Calculated properties

Ba4Zr3TiO12 in I4mm; r2SCAN; max. electronic part of the linear EO coefficient r 0.42 pm/V
Pt2 Te1 in P63/mmc; r2SCAN; Tc assuming an effective Coulomb repulsion μ* of 0.10 1.1 K; Tc assuming an effective Coulomb repulsion μ* of 0.16 0.29 K
TlC3H2Se in P-1; HSE06 + SOC; intrinsic Seebeck coefficient at 900 K -112 uV/K
As1 Sc5 Se4 in Immm; r2SCAN; phonon cutoff energy 32 meV